Calculated properties

crystal, case, functional, remark, slab kinetic energy at 27.3 fs [eV], slab kinetic energy at 32.3 fs [eV], slab kinetic energy at 60.4 fs [eV], slab kinetic energy at 130.7 fs [eV], slab kinetic energy at 351.2 fs [eV], slab kinetic energy at 553.8 fs [eV]
"Si(111) fully capped with H on top Si sites, 5.2 nm⁻² of which have been exchanged for F", "one impact of a neutral 50 eV Ar atom, 0° off-normal, 0 K slab, initial line of flight 1.28 Å from F (1.6 Å above z = 0) and 1.25 Å from Si (0.1 Å below), depth z positive into the slab from the outermost host atom", r2SCAN molecular dynamics, "one trajectory, not a mean", 9.00, 8.58, 13.11, 11.18, 9.68, 7.87